Calculated properties

Within HSE06, Al-site Hf next to N-site O in wurtzite aluminum nitride (charge -1, spin 1/2, about Cs symmetry, nucleus: N with 3 Al at 1.86 to 1.89 Å and 1 Hf at 2.09 Å, 2.09 Å from the atom with the most spin, mean of 2 alike) is found to have a ¹⁴N A-tensor eigenvalue of smallest magnitude of -0.60 MHz, an intermediate-magnitude principal value of the ¹⁴N hyperfine tensor of -0.67 MHz, a largest-magnitude principal value of the ¹⁴N hyperfine tensor of 3.39 MHz and a core spin-polarisation contribution to the ¹⁴N Fermi contact term of -0.82 MHz. Within r2SCAN-D4//ωB97X-D3(BJ), the reaction of Rh(C5H7O2)(cod) with SiH₂I₂ in the gas phase to give Rh(cod)I and SiH₂IOC(CH₃)(CHC(CH₃)(O)) (acac: acetylacetonate, cod: 1,5-cyclooctadiene) (remark: not checked against measurements) is found to have an enthalpy of activation at 298 K (singlet pathway, from separated reactants) of 50.9 kJ/mol. Within r²SCAN, a Ga atom (bonded to 5 O; to 4 O without the defect; 3.86 Å from the defect) at an O vacancy holding one H (charge -1; as H on metal; the missing O was bonded to 3 Ga; nearest metals Ga at 1.5 Å, Ga at 2.1 Å, Ga at 2.4 Å, Ga at 3.7 Å and Ga at 3.8 Å) in non-crystalline In–Ga–Zn oxide with [In]:[Ga]:[Zn] = 1:4:1 (remark: not checked against measurements; a learned potential made the glass; metals trap two of the electrons, and in HSE06 such forms are almost never as stable as charge +1; without the cell's charged background, about 0.2 eV higher per unit of positive charge; with the core hole its sign may differ) is found to have an initial-state Ga 1s core-level binding energy shift relative to the Ga average in the defect-free film of 0.07 eV and a Ga 1s binding energy shift in the initial-state approximation, relative to the same atom without the defect of 0.18 eV. Within LAK on r2SCAN geometries, an In atom (with a share of the trapped electrons; neighbours O at 2.09, 2.09, 2.20 and 2.47 Å; nearest metal Zn at 2.66 Å; 1.92 Å from the defect) at an O vacancy holding one H (charge -1; as H on metal; the missing O was bonded to 2 In and 2 Zn; nearest metals Zn at 1.8 Å, In at 1.9 Å, In at 1.9 Å, Zn at 2.5 Å and Zn at 3.1 Å) in non-crystalline In–Ga–Zn oxide with [In]:[Ga]:[Zn] = 5:1:6 (remark: such values missed their lab check, which had only other elements; a learned potential made the glass; the structure isn't a minimum in HSE06; metals trap two of the electrons, and in HSE06 such forms are almost never as stable as charge +1; the sign means little, as η is near 1) is found to have an indium-115 quadrupolar coupling C_Q of 239 MHz and a quadrupolar asymmetry parameter ηQ of 0.92. Within PBEsol, the band of the antisymmetric Si-N stretch of NH bonded to two Si (one mode per cell) at the reacting site before the step N-H* + HfCl4 → N-HfCl3* + HCl on β-Si₃N₄(0001) with NH₂ and NH coverages of 6.0 and 6.0 nm⁻² (computational cell 1.5 nm² in area) (remark: not checked against measurements; less sure, as it couples to atoms that were held; rough, from few k-points) is found to have an infrared intensity per cell, sum of the two in-plane polarizations of 370 km/mol. layered hexagonal Al₀.₆₇Sc₀.₃₃N co-doped with 8.33 cat% Ca and 8.33 cat% Hf, held flat (fully relaxed, single Al₂₄Sc₁₆Hf₄Ca₄N₄₈ SQS) was studied in r2SCAN+rVV10, where its effective CN of Al equals 4.3, its average bond length of Al equals 1.986 Å, its effective CN of Sc equals 4.8, its average bond length of Sc equals 2.131 Å, its effective CN of Hf equals 4.8 and its average bond length of Hf equals 2.110 Å. An ordered monolayer of C6H6O (R-OH → RO* + ½ H2, R = phenyl) on clean Ag(111) single-crystal surface (3.97 molecules/nm², 2 per cell) was studied in rev-vdW-DF2 (remark: this kind of calculation missed its lab check), where its monolayer thickness (top atom of the uncoated surface to top atom of the molecules, excluding H) equals 4.9 Å. Within HSE06 ΔSCF, a Si atom (bonded to 1 H at 1.79 Å and 4 C at 1.89 to 1.93 Å; bonded to the added H; 6.4 Å into the 4H-SiC from the interface at the C face (000-1) of 4H-SiC) at interstitial H (charge -1; 7.0 Å into the 4H-SiC from the interface at the C face (000-1) of 4H-SiC) in a stack of SiO₂ on the polar planes of SiC (4H polytype, model 3) (remark: atoms' shifts narrowly missed their lab check; one small model of the interface; the frozen core made Si's shifts 12% too large in test molecules) is found to have a Si 2p XPS peak shift toward higher binding energy relative to the mean line inside defect-free 4H-SiC of -0.56 eV. Within rev-vdW-DF2, CHOH adsorbed on Ir(111) precovered with 1.9 (EtCp) per nm² (1.61 nm² cell) is found to have a shortest C–Ir bond length between adsorbate and surface of 1.89 Å, a r(C–H) within the adsorbate of 1.10 Å, a r(C–O) within the adsorbate of 1.33 Å and a r(O–H) within the adsorbate of 1.01 Å. HfSSe stacked AbC AcB on a HfSe₂ layer, its Se side down and S side up (Se-Hf-S) (stacking sequence read from the bottom up, capital letters denote anions, lattice-matched by strain) was studied in LDA (remark: not checked against measurements; rough, as the gap is nearly or fully closed), where its d_int (distance between the layers' facing atomic planes) equals 2.966 Å, its out-of-plane potential difference (top minus bottom, in vacuum) equals 169.1 mV, its interlayer shear mode frequency in the rigid-layer approximation equals 13.1 1/cm and its rigid-layer compressional mode frequency equals 30.2 1/cm. Within r²SCAN, a Zn atom (bonded to 4 O at 1.95 to 2.00 Å) in amorphous Ga-Zn oxide (Ga:Zn = 1:5) (defect-free, quenched sample 3) (remark: such values missed their lab check; a learned potential made the glass) is found to have a C_Q (e²qQ/h) of ⁶⁷Zn of -18.7 MHz and a quadrupolar asymmetry parameter ηQ of 0.42. A C atom (in C2H5; bonded to 3 H and C) of reacted ZnEt2 (split into C2H5ClZn (with Cl from the slab, on Cl) and C2H5 (on Ge)) on Si₀.₅Ge₀.₅(100)-(2×1):Cl with one Cl per dimer atom (adsorbed at a surface density of 0.82 × 10¹⁴ per cm²) was studied in r2SCAN on r2SCAN+rVV10 geometries (remark: one random arrangement of the alloy; other products may be lower), where its ground-state q_Bader(C) equals -0.02 e, its QTAIM charge of C in the presence of the core hole, including the hole's charge equals -1.13 e and its gain in QTAIM electron population of the adsorbate due to the core hole (exaggerates the charge transfer) equals 0.26. Within one-shot HSE06 on r2SCAN+rVV10 orbitals and geometries, a free-standing (101) film of 6 cation layers cut from tetragonal (P42/nmc) Hf0.5Zr0.5O2 (indexed on a 3.6 × 3.6 × 5.2 Å cell, Hf and Zr in alternate planes, with 2 H2O taken up on each face, doped with 2 Gd for Hf and 1 O vacancy per 45 Å² cell, dopants in the second cation layer at the face with the higher vacuum level before doping) (remark: not checked against measurements; includes a lasting rearrangement of the host; includes a move of the O vacancy to the surface) is found to have a solution energy relative to bixbyite Gd₂O₃ and monoclinic HfO₂ of -0.432 eV per Gd. the electron-induced heterolytic cleavage WOCl₄(AsH₃) → WCl₄(AsH₃)⁺ + O⁻ in the gas phase was studied in CCSD(T)//ωB97X-D3(BJ) (remark: not checked against measurements; some of this molecule's thresholds have a large triples correction), where its minimum energy thermochemically required for the reaction at 0 K equals 12.26 eV. Within LDA, (Be, Zr)-codoped AlN in the rocksalt structure (8.33% and 8.33% of cation sites, respectively) (fully relaxed, single Al₄₀Be₄Zr₄N₄₈ SQS) (remark: the same calculation in r2SCAN+rVV10 missed its lab check) is found to have an energy relative to the wurtzite-type (B4) structure of 172.5 meV per formula unit. Within r2SCAN+rVV10, a shorted capacitor of tetragonal (P4mm) PbZr0.5Ti0.5O3 (001) between Co-ended CoAl(001) electrodes (17 cation planes thick, ending in PbO, ordered alloy, CsCl-type CoAl strained to fit the film, abrupt single-domain model) (remark: the same calculation in HSE06 missed its lab check; sensitive to spin) is found to have a Schottky barrier for electrons ΦBn (P away from the contact) of 1.21 eV, an electron Schottky barrier height with polarization pointing toward the interface of 0.50 eV, a hole Schottky barrier height with polarization pointing away from the interface of 1.60 eV and a p-type Schottky barrier with polarisation pointing towards the interface of 2.31 eV. Within ωB97M-V/SMD//B3LYP-D4, the second transition state in the aqueous cleavage of the Si-N bond of Si(OSiH3)(NH2)2-NHSiH3 (a cluster model of silicon oxynitride) by water (helped by NH3) (3 further explicit waters, etchant at 1 mol/L, associative path; at this point: H transfer) is found to have a bond order (Wiberg) of the Si–N linkage to the departing fragment of 0.73, an IAO partial charge of the central Si of 1.73 e and an IAO partial charge of the leaving nitrogen atom of -1.18 e. Within RPBE//rev-vdW-DF2, the reaction H2* + F* → HF* + H* on Ru/Si-terminated CsCl-type RuSi(110) precovered with 15.4 F per nm² (0.97 nm² cell) (remark: the layer has a lower arrangement that the search missed; the surface itself rearranges; the layer rearranges into a lower form than its reference; the search may have missed a lower arrangement of the layer; may include a further rebuilding of the surface; the layer is metastable) is found to have a change in apparent activation energy relative to the clean surface, both measured from the gas phase of 1.15 eV. An O atom (neighbours Zn at 1.86 Å (which has 3 O), Ga at 1.86 Å (4 O), Zn at 1.95 Å (4 O); 2.97 Å from the defect) at an O vacancy holding one H (charge +1; as H on metal; the missing O was bonded to 4 Zn; nearest metals Zn at 1.8 Å, Zn at 2.1 Å, Zn at 2.7 Å, Zn at 2.8 Å and Ga at 3.5 Å) in amorphous In-Ga-Zn oxide (In:Ga:Zn = 1:3:6) was studied in r²SCAN (remark: such values missed their lab check; a learned potential made the glass), where its ¹⁷O NMR quadrupolar coupling parameter C_Q equals 4.23 MHz and its quadrupolar asymmetry parameter ηQ equals 0.10. Within LC-ωPBE-D3(BJ)/SMD//B3LYP-D4, the wet chemical oxidation of the Si-Si bond of Si(SiH₃)(OH)₂-SiH₃ (Si cluster model) with aqueous H₂O₂ (stepwise oxidative pathway, 1 M etchant, 6 added explicit waters) (remark: this method missed its lab check; the change with temperature is unreliable) is found to have a log10 of the pseudo-first-order Eyring rate constant per bond in s⁻¹ at 80 °C and 1 mol/L etchant of -5.1. Within DD-PBE0 on HSE06 geometries, Al-site Bi in sapphire (aluminium oxide) (charge +1, spin 1/2, about C3 symmetry, nucleus: O with 3 Al at 1.84 to 1.98 Å and 1 Bi at 2.08 Å, 2.08 Å from the atom with the most spin, mean of 3 alike) is found to have a ¹⁷O hyperfine coupling (Axx + Ayy + Azz)/3 of -77.7 MHz, an axial component of the ¹⁷O hyperfine tensor, (A∥ − A_iso)/2 of -32.7 MHz and a spin density integrated over the atom's Voronoi cell of 0.176 electrons. The etch step *Zr + *OH + HF(g) + HF(g) → *Zr-F + HF(g) + H2O(g) (HF turning OH into H2O, with a second HF as the proton's relay) on hydroxylated monoclinic ZrO₂ (-111) surface with terminal OH, bridging OH and H₂O at 2.3, 2.3 and 2.3 nm⁻² (simulation box with 1.33 nm² in-plane area) was studied in r2SCAN+rVV10 (remark: not checked against measurements; a higher saddle may lie on the way; a lower path may exist; the saddle covers only a later part of the step), where its E_act (measured from the beginning of the reaction pathway) equals 0.25 eV, its transition-state energy relative to the separated reactants equals -1.83 eV and its max(E_later − E_earlier) over all pairs of states on the reaction pathway, desorption included equals 1.56 eV. Within HSE06, Ag on Zn's site next to a vacancy of O in wurtzite ZnO [P63mc] (charge +2, spin 1/2, about Cs symmetry, nucleus: Zn with 4 O at 1.96 to 2.01 Å, 3.28 Å from the atom with the most spin, mean of 2 alike) (remark: the isotropic part lacks core polarization) is found to have an a_iso(⁶⁷Zn) of -5.42 MHz and an axial hyperfine parameter b(⁶⁷Zn) (where A∥ = a + 2b) of -0.48 MHz. Al on Si's site next to interstitial K in alpha-quartz SiO2 [P3221] (charge 0, C1 symmetry, atom: the defect's Al, with 4 O as neighbours) was studied in PBEsol at r2SCAN's lattice, where its largest wavenumber from the one-atom partial Hessian (rest of the lattice frozen) equals 628 1/cm.